Computed values

- InGeAsO<sub>6</sub> (P312, No. 149): r2SCAN+rVV10 net magnetic moment 0.0 μB per atom
- BAs with Be impurities at 10^18.76 cm⁻³, grown at 900 °C under conditions corresponding to 0.5 on a scale from anion-poor (0) to anion-rich (1): HSE06 (33% exact exchange in cubic BN) defect energies in mass action log10 of the holes per cm³ 18.76, log10 of the solubility per cm³ 19.02, supersaturation -0.124 eV
- Ca<sub>2</sub>CdBr<sub>6</sub> (R-3, No. 148): DFT-r2SCAN hole mass in the heaviest direction 5.21 mₑ, holes' distance to the next band at their edge 0.21 eV, electrons' least distance to the next band, among the states near their edge 1.95 eV, holes' least distance to the next band, among the states near their edge 0.09 eV, distance from the electrons' edge to the other spin's 0.00 eV, distance from the holes' edge to the other spin's 0.00 eV
- LiTiON (P-3m1), (0001) surface: band alignment in G0W0 (on r2SCAN's bands) ionisation energy by G0W0 7.74 eV, electron affinity by G0W0 at the most stable face 4.63 eV
- LiCuSe (P4/nmm, No. 129): DFT-HSE06 calculated band gap 1.8 eV
- CsNaPd<sub>4</sub>As<sub>4</sub> (C2/m, No. 12): DFT-r2SCAN density 6.24 g/cm³, energy above competing phases 18 meV/atom, cohesive energy 3.47 eV/atom, states at Fermi level 0.30 per eV per atom
- Er<sub>4</sub>Cu(PO<sub>3</sub>)(C<sub>2</sub>O<sub>4</sub>)<sub>2</sub>(HPO<sub>3</sub>)<sub>3</sub>·8H<sub>2</sub>O (P1, No. 1): DFT-r2SCAN volume 10 Å³ per atom
- Na<sub>2</sub>TeBr<sub>6</sub> (R-3, No. 148): rev-vdW-DF2 volume 31 Å³ per atom